We ran r2SCAN+rVV10 on a (001) slab of Pd₂SrSi₂ [I4/mmm] and found that its specific surface energy is 1.34 J/m².
We ran r2SCAN on a (10-11) slab of AlB2-type titanium diboride [P6/mmm] and found that its specific surface energy is 3.24 J/m².
We ran r2SCAN+rVV10 on the (102) surface of InCl [P4/nmm] and found that its specific surface energy is 0.23 J/m².
When a (101) slab of Ruddlesden-Popper HfSr₂O₄ is calculated with r2SCAN, the specific surface energy is 1.11 J/m².
When a (11-1) slab of CuTmS₂ [P2/m] is calculated with r2SCAN, the specific surface energy is 0.52 J/m².
We ran r2SCAN+rVV10 on a (331) slab of GaInAu [F-43m] and found that its specific surface energy is 0.90 J/m².
When a (10-10) slab of InMgLu [P-62m] is calculated with PBE, the specific surface energy is 1.05 J/m².
When the (11-1) surface of BaCuC [C2/m] is calculated with r2SCAN (remark: perhaps lowered by a distortion), the specific surface energy is 0.53 J/m².
When a (11-20) slab of PtBaP [P-6m2] is calculated with r2SCAN, the specific surface energy is 0.79 J/m².
When a (30-1) slab of IrCoNa₂S₄ [C2/m] (without spin polarization) is calculated with r2SCAN+rVV10, the specific surface energy is 0.88 J/m².
When the (0001) surface of CdSn2Cl6 [R-3m] is calculated with r2SCAN+rVV10, the specific surface energy is 0.09 J/m².
We ran r2SCAN on a (20-3) slab of CoFePr₂Si₆ [Cm] (without spin polarization) and found that its specific surface energy is 1.47 J/m².
When the (0001) surface of NaNb2Se4 [P-3m1] is calculated with r2SCAN, the specific surface energy is 0.05 J/m².
When a (0001) slab of YLiS₂ [R-3m] is calculated with r2SCAN, the specific surface energy is 0.37 J/m².
We ran r2SCAN+rVV10 on a (101) slab of RhTi₂ [I4/mmm] and found that its specific surface energy is 2.74 J/m².
We ran r2SCAN on a (021) slab of Co₂Mg₃O₆ [C2/m] (without spin polarization) and found that its specific surface energy is 1.55 J/m².
We ran r2SCAN+rVV10 on a (0001) slab of uranyl bromide [R-3m] and found that its specific surface energy is 0.15 J/m².
When a (001) slab of RhNb [Pmma] is calculated with PBE, the specific surface energy is 1.86 J/m².
We ran r2SCAN on the (10-17) surface of layered LiCoO2 [R-3m] (no spin) and found that its specific surface energy is 1.46 J/m².
We ran r2SCAN on a (010) slab of Rh₅Ba₂B₄ [Fmmm] (alternative termination) and found that its specific surface energy is 1.31 J/m².
When a (110) slab of Ir₄K₃Ge₄ [I-43m] is calculated with r2SCAN+rVV10, the specific surface energy is 0.96 J/m².
When a (40-1) slab of Zr₂Hf [C2/m] is calculated with r2SCAN, the specific surface energy is 1.94 J/m².
When the (221) surface of Pd3Pb [Pm-3m] is calculated with r2SCAN+rVV10, the specific surface energy is 1.57 J/m².
We ran r2SCAN on the (010) surface of Zr9Ni8 [Immm] (no spin) and found that its specific surface energy is 1.56 J/m².
We ran r2SCAN on a (311) slab of Os₂ZrLu [Fm-3m] and found that its specific surface energy is 2.32 J/m².
When the (01-12) surface of BiSbBr6 [R3] is calculated with optB86b-vdW, the specific surface energy is 0.23 J/m².
We ran PBE on a (20-21) slab of thorium diboride [P6/mmm] and found that its specific surface energy is 1.91 J/m².
When a (011) slab of NiCuSr₂N₂ [Pmmm] (without spin polarization) is calculated with r2SCAN, the specific surface energy is 1.06 J/m².
We ran PBE on a (100) slab of PdBaLiGe [P2₁/m] and found that its specific surface energy is 0.47 J/m².
We ran r2SCAN+rVV10 on a (001) slab of thallium hexafluoroaluminate [C2/m] (alternative termination) and found that its specific surface energy is 0.53 J/m².
When a (001) slab of Ru₄Ta₅Y [P4/mmm] (alternative termination) is calculated with r2SCAN, the specific surface energy is 1.86 J/m².
We ran r2SCAN+rVV10 on the (001) surface of Ba2CuO2I [C2/m] (another cut) (remark: may be polar) and found that its specific surface energy is 0.69 J/m².